[r²SCAN] Sr3Ta2O7 (space group I4/mmm): mean Bader effective charge Q_B of Sr = 1.59 e, mean Bader effective charge Q_B of Ta = 2.59 e, mean Bader effective charge Q_B of O = -1.42 e
[r2SCAN+U] RaSr2CoO5 (space group I4/mcm): mean Bader effective charge Q_B of Ra = 1.60 e, mean Bader effective charge Q_B of Sr = 1.59 e, mean Bader effective charge Q_B of Co = 1.64 e, mean Bader effective charge Q_B of O = -1.28 e
[r2SCAN+rVV10] NaIBr4 (space group C2/c): mean Bader effective charge Q_B of Na = 0.87 e, mean Bader effective charge Q_B of I = 0.82 e, mean Bader effective charge Q_B of Br = -0.42 e
[r²SCAN] Hf2Ta4C3As3 (space group C2/c): mean Bader effective charge Q_B of Hf = 1.81 e, mean Bader effective charge Q_B of Ta = 1.60 e, mean Bader effective charge Q_B of C = -2.06 e, mean Bader effective charge Q_B of As = -1.29 e
[r2SCAN+rVV10] Ca4SbAsI2 (space group P2/m): mean Bader effective charge Q_B of Ca = 1.44 e, mean Bader effective charge Q_B of Sb = -1.98 e, mean Bader effective charge Q_B of As = -2.05 e, mean Bader effective charge Q_B of I = -0.87 e
[r²SCAN] Sm2CoGe2 (space group C2/m): mean Bader effective charge Q_B of Sm = 1.36 e, mean Bader effective charge Q_B of Co = -0.37 e, mean Bader effective charge Q_B of Ge = -1.18 e
[r²SCAN] Ti2FeB2 (space group P4/mbm): mean Bader effective charge Q_B of Ti = 1.49 e, mean Bader effective charge Q_B of Fe = -0.38 e, mean Bader effective charge Q_B of B = -1.30 e
[r2SCAN+U+rVV10] KCuBr3 (space group P21/c): mean Bader effective charge Q_B of K = 0.85 e, mean Bader effective charge Q_B of Cu = 0.83 e, mean Bader effective charge Q_B of Br = -0.56 e
[r2SCAN+rVV10] K2LiAsBr6 (space group R-3): mean Bader effective charge Q_B of K = 0.87 e, mean Bader effective charge Q_B of Li = 0.91 e, mean Bader effective charge Q_B of As = 1.09 e, mean Bader effective charge Q_B of Br = -0.62 e
[r²SCAN] Ir2Cu3 (space group R-3m): mean Bader effective charge Q_B of Ir = -0.13 e, mean Bader effective charge Q_B of Cu = 0.09 e
[r²SCAN] RhAuZn (space group P63/mmc): mean Bader effective charge Q_B of Rh = -0.23 e, mean Bader effective charge Q_B of Au = -0.31 e, mean Bader effective charge Q_B of Zn = 0.54 e
[r2SCAN+U] TlCo2PaO6 (space group Cmcm): mean Bader effective charge Q_B of Tl = 0.81 e, mean Bader effective charge Q_B of Co = 1.63 e, mean Bader effective charge Q_B of Pa = 3.03 e, mean Bader effective charge Q_B of O = -1.18 e
[r2SCAN+rVV10] BaCaCdCl6 (space group P-31c): mean Bader effective charge Q_B of Ba = 1.65 e, mean Bader effective charge Q_B of Ca = 1.60 e, mean Bader effective charge Q_B of Cd = 1.24 e, mean Bader effective charge Q_B of Cl = -0.75 e
[r²SCAN] Hf4Co7Si6 (space group Im-3m): mean Bader effective charge Q_B of Hf = 1.72 e, mean Bader effective charge Q_B of Co = -0.68 e, mean Bader effective charge Q_B of Si = -0.35 e
[r²SCAN] SrNi2P (space group R-3m): mean Bader effective charge Q_B of Sr = 1.32 e, mean Bader effective charge Q_B of Ni = -0.25 e, mean Bader effective charge Q_B of P = -0.83 e
[r²SCAN] Rh3IrZn4 (space group P4/mmm): mean Bader effective charge Q_B of Rh = -0.45 e, mean Bader effective charge Q_B of Ir = -0.65 e, mean Bader effective charge Q_B of Zn = 0.50 e
[r2SCAN+U] NiNp3O10 (space group P-1): mean Bader effective charge Q_B of Ni = 1.45 e, mean Bader effective charge Q_B of Np = 2.89 e, mean Bader effective charge Q_B of O = -1.01 e
[r2SCAN+rVV10] La6SbS4 (space group Cmcm): mean Bader effective charge Q_B of La = 1.37 e, mean Bader effective charge Q_B of Sb = -1.88 e, mean Bader effective charge Q_B of S = -1.59 e
[r2SCAN+U+rVV10] K4Ti4OI12 (space group Cm): mean Bader effective charge Q_B of K = 0.86 e, mean Bader effective charge Q_B of Ti = 1.56 e, mean Bader effective charge Q_B of O = -1.38 e, mean Bader effective charge Q_B of I = -0.69 e
[r²SCAN] La2Y3Pd2 (space group C2/m): mean Bader effective charge Q_B of La = 0.58 e, mean Bader effective charge Q_B of Y = 1.08 e, mean Bader effective charge Q_B of Pd = -2.19 e
[r²SCAN] elpasolite Rb2KHoF6 (space group Fm-3m): mean Bader effective charge Q_B of Rb = 0.92 e, mean Bader effective charge Q_B of K = 0.88 e, mean Bader effective charge Q_B of Ho = 2.32 e, mean Bader effective charge Q_B of F = -0.84 e
[r²SCAN] Ca3RuGa3Ge2 (space group P-62m): mean Bader effective charge Q_B of Ca = 1.33 e, mean Bader effective charge Q_B of Ru = -1.10 e, mean Bader effective charge Q_B of Ga = -0.08 e, mean Bader effective charge Q_B of Ge = -1.33 e
[r²SCAN] Fr2ZrTe3O12 (space group R-3m): mean Bader effective charge Q_B of Fr = 0.92 e, mean Bader effective charge Q_B of Zr = 2.73 e, mean Bader effective charge Q_B of Te = 3.51 e, mean Bader effective charge Q_B of O = -1.26 e
[r²SCAN] Sr5AgO6 (space group C2/m): mean Bader effective charge Q_B of Ag = 0.72 e, mean Bader effective charge Q_B of Sr = 1.54 e, mean Bader effective charge Q_B of O = -1.40 e